Simulation summary

At the DFT (r2SCAN) level, K2VO2F3 (1 0 0) [No. 62] (top layer half a plane of F, then KF) shows a shift of the outer F atoms toward the vacuum, relative to the slab midplane of -0.06 Å.
At the DD-RSH-CAM level, selenium on the cadmium site (SeCd) in ordered CdTe0.75Se0.25 [No. 160] (crystallographic site 3a located at 0, 0, 0.74) (remark: further charges may be stable) shows a transition level ε(2+/+) measured from the VBM of 0.12 eV, a transition level ε(2+/+) measured down from the CBM of 1.46 eV, a transition level ε(+/0) measured from the VBM of 0.31 eV and a transition level ε(+/0) measured down from the CBM of 1.26 eV.
At the DFT (r2SCAN) level, a neutral oxygen vacancy defect (VO) in β′-MoO3 [No. 14] (4e (0.02, 0.24, 0.73), O-rich environment) shows an E_form of 2.63 eV.
According to DFT (r2SCAN), the (010) surface of ZnBe2Se3 [Cc] (ending in ZnBeSe over Se) has an energy separation of unfilled surface states below the conduction-band bottom of 0.22 eV and a scalar surface stress ½ Tr f (positive if tensile) of 0.2 N/m.
According to DFT (r2SCAN), interstitial boron diffusion in zinc-blende GaAs (q = -1) has a 3D migration barrier of 0.90 eV.
According to r²SCAN+rVV10 with HSE06 band edges, an arsenic vacancy defect (VAs) in SrCaMgSbAs [No. 36] has an emission FWHM at 300 K for hole capture in charge state 0 of 0.29 eV.
At the hybrid DFT (HSE06) level, a titanium vacancy defect (VTi) in α-TiNI (remark: further charges may be stable) shows a transition level ε(2+/3-) measured from the VBM of 0.18 eV and a transition level ε(2+/3-) measured down from the CBM of 0.37 eV.
According to DFT (r2SCAN), the (0001) surface of Sr2LaMg9 [R-3m] (ending in half a plane of Mg over Sr) has a scalar surface stress ½ Tr f (positive if tensile) of 0.7 N/m.
At the DFT (r2SCAN) level, Ba2Ru7O18 (0 1 1) [No. 2] (top layer O (out of 3 O), then O, Ru, 2 O (out of 3 O) and Ru, from the bulk band edges) shows a valence band maximum below the vacuum level of 5.35 eV.
At the hybrid DFT (HSE06) level, a pair made of substitutional fluorine on the oxygen site and a beryllium vacancy defect (FO–VBe) in bromellite (BeO) shows a transition level ε(-/3-) measured from the VBM of 9.12 eV and a transition level ε(-/3-) measured down from the CBM of 0.45 eV.
According to r²SCAN with HSE06 band edges, the magnesium self-interstitial (Mg_i) in SrMgSi [No. 62] (growth conditions most conducive to defect formation) (remark: further charges may be stable) has a formation energy (charge +2, Fermi level at VBM) of 2.05 eV, a formation energy (charge +1, Fermi level at VBM) of 2.37 eV and a formation energy (charge 0, Fermi level at VBM) of 2.72 eV.
At the hybrid DFT (HSE06) level, substitutional cobalt on the scandium site (CoSc) in Sr2ScSbO6 [No. 14] (remark: further charges may be stable) shows a transition level ε(-/2-) measured from the VBM of 5.42 eV and a transition level ε(-/2-) measured down from the CBM of 0.29 eV.